| Formula | Symmetry | Case | Functional | Remark | γ_surf [J/m2] | experimental value |
|---|---|---|---|---|---|---|
| ZrO2 | Pca21 | (100) surface, 13.1 Å film | DFT (PBEsol) | - | 1.5 | ZrO2 (amorphous): mean surface energy 0.7 J/m² (surface enthalpy, derived from experimental data) |
| trigonal VMoN2 | P-3m1, trigonal | (10-10) slab, 7.3 Å thick | DFT (PBE) | - | 2.1 | - |
| HfO2 | P42/nmc | (100) surface, 3.6 Å film | MACE-MPA-0+D3(BJ) (machine-learned potential) | - | 1.2 | - |
| BiSb3Se2Te4 | Cm | (010) surface, 4.2 Å film | DFT (PBE) | - | 0.1 | - |
| MnRh | Pm-3m | (110) surface, 12.7 Å film | DFT (PBEsol) | - | 2.3 | - |
| alpha-elemental iron | - | (001) slab, 21.2 Å thick | DFT (PBE) | - | 2.5 | Fe (α (bcc), Im-3m): mean surface energy 2.2 J/m² |
| InGaNAs | P3m1 | (11-20) surface, 7.4 Å film | RPBE+D3 | doubtful: it includes the strain energy of another functional's geometry | 0.1 | - |
| TiFe | Pm-3m | (110) surface, 8.2 Å film | r2SCAN+rVV10 | doubtful: it includes the strain energy of another functional's geometry | 3.2 | - |
| orthorhombic TiPdSi2 | Pmc21, orthorhombic | (010) slab, 9.5 Å thick | PET-OMat-S (machine-learned potential) | - | 1.3 | - |
| orthorhombic barium dibromide | Pnma, orthorhombic | (001) slab, 9.9 Å thick | DFT (r2SCAN) | - | 0.2 | - |
| NbP | I41md | (100) surface, 6.7 Å film | optB88-vdW | doubtful: it includes the strain energy of another functional's geometry | 2.7 | - |
| rhombohedral IrCoSi4 | R-3m, rhombohedral | (11-20) slab, 3.9 Å thick | SevenNet-l3i5 (machine-learned potential) | - | 1.3 | - |
| corundum-type Ti2O3 | R-3c | (0001) surface, 9.3 Å film | DFT-LDA | doubtful: it includes the strain energy of another functional's geometry | 2.1 | - |
| byströmite (magnesium antimonate) | - | (100) slab, 9.5 Å thick | PET-OMat-S+D3(BJ) (machine-learned potential) | - | 1.5 | - |
| monoclinic Pb3Sn2S5 | C2/m, monoclinic | (010) slab, 11.7 Å thick | DFT-LDA | - | 0.3 | - |
| orthorhombic CoNiGe2 | Pmn21, orthorhombic | (010) slab, 16.0 Å thick | DFT (r2SCAN) | - | 2.4 | - |
| monoclinic magnesium metasilicate | C2/m, monoclinic | (100) slab, 15.5 Å thick | DFT (PBEsol) | - | 1.1 | - |
| monoclinic AlPb | C2/m, monoclinic | (100) slab, 15.8 Å thick | DFT (PBE) | doubtful: it includes the strain energy of another functional's geometry | 0.4 | - |
| TiNbN2 | I41/amd | (001) surface, 4.3 Å film | DFT-LDA | doubtful: it includes the strain energy of another functional's geometry | 1.8 | - |
| tetragonal Hf5CN4 | I4/m, tetragonal | (001) slab, 4.6 Å thick | DFT (PBE) | - | 1.6 | - |
| rhombohedral ordered In0.5Ga0.5Te | R-3m, rhombohedral | (11-20) slab, 6.4 Å thick | DFT (r2SCAN) | doubtful: it includes the strain energy of another functional's geometry | 0.3 | - |
| monoclinic Hf2V2CN3 | C2/m, monoclinic | (010) slab, 6.1 Å thick | DFT-LDA | doubtful: it includes the strain energy of another functional's geometry | 3.1 | - |
| orthorhombic NiRhCuAl | Pmm2, orthorhombic | (110) slab, 4.3 Å thick | DFT (PBEsol) | - | 1.7 | - |
| orthorhombic ordered In0.5Sc0.5N | Pna21, orthorhombic | (010) slab, 10.6 Å thick | RPBE | doubtful: it includes the strain energy of another functional's geometry | 1.3 | - |